Mo1 Si2 Ta2 Zr1 (space group Fmm2, orthorhombic)
functional: LDA (VWN)
DOS near E_F (about ±0.2 eV): 0.642 states/eV per atom

Al1 Au5 Hf1 (space group P4/mmm, tetragonal)
functional: rSCAN
DOS near E_F (about ±0.2 eV): 0.465 states/eV per atom

Cu3 In1 Y2 (space group P4mm, tetragonal), cell parameters taken from Y2AgCu3
functional: HSE03+SOC
DOS near E_F (about ±0.2 eV): 0.470 states/eV per atom

Hf1 Zn3 Zr4 (space group P4/mmm, tetragonal)
functional: r²SCAN
remark: doubtful: it relaxed to a cell whose proportions differ from the given one's by over 8%
DOS near E_F (about ±0.2 eV): 0.694 states/eV per atom